We ran r²SCAN on half-Heusler CoVSb and found that its formation energy per atom is -0.2 eV per atom. When Ti6AuO12Cl (C2/c, monoclinic) is calculated with HSE06, the calculated Eg is 3.2 eV. We ran r2SCAN+rVV10 on a (10-11) slab of Zn3K14As6O (R-3, rhombohedral) and found that its specific surface energy is 0.3 J/m². We ran DD-r2SCANH with spin-orbit coupling on Sr10Ca2Ga4Al10O32Te (I-4) and found that its offset of the lowest direct gap above the band gap computed with DD-r²SCANH is 0.00 eV. We ran r²SCAN on Sc21RbSe30 (C2/m, monoclinic) and found that its incompressibility is 26 GPa. We ran r²SCAN on Hf2Si2SbSe (P4/nmm, tetragonal) and found that its formation energy per atom is -0.8 eV per atom. When Cd3TeSe2 (Fdd2, orthorhombic) is calculated with HSE06 with spin-orbit coupling where it matters, averaged at 300 K, over all directions, the average hole effective mass (HSE06) is 0.66 m_0. When Si39BC39As (P1) is calculated with r²SCAN, the net magnetic moment μ is 0.0 μ_B/atom. When Sm2Ni2Si2Br (P-4m2) is calculated with r²SCAN, the atomic volume is 21 Å^3/atom. We ran HSE06+D3 on TeS2 (R-3m) and found that its calculated Eg is 0.7 eV. When a (010) slab of RuThY2 (Pnma, orthorhombic) is calculated with r²SCAN, the r2SCAN-calculated energy of nondissociative adsorption of CH4 is -0.15 eV. We ran r2SCAN+rVV10 on alpha-MoO3 (Pnma, orthorhombic) and found that its shear modulus of elasticity is 60 GPa and its modulus of elasticity is 146 GPa. When the (010) surface of WPt2 (Cmcm) is calculated with r²SCAN, the specific surface energy is 2.3 J/m². We ran r²SCAN on SnPd2Tb2 (P4/mbm, tetragonal) and found that its shear modulus of elasticity is 33 GPa and its modulus of elasticity is 89 GPa. We ran PET-MAD on a (111) slab of VTiLa2O6 (P21/c, monoclinic) and found that its E_ads(CH4, molecular) (MLIP energies and geometries) is -0.53 eV. When CaMn2Si4O12 (P-1) is calculated with r2SCAN+U+rVV10, the shear modulus of elasticity is 41 GPa and the modulus of elasticity is 104 GPa.